| formula | symmetry | case | functional | remark | density of states N(E) averaged over approximately EF ± 0.2 eV [states/eV per atom] |
|---|---|---|---|---|---|
| (110)-oriented AgTeSe4 surface | P2/c | 7.9 Å film | OFR2 | - | 0.441 |
| (10-11)-oriented Ga2Al3 surface | R-3m | 5.0 Å film | HSE06 | doubtful | 0.305 |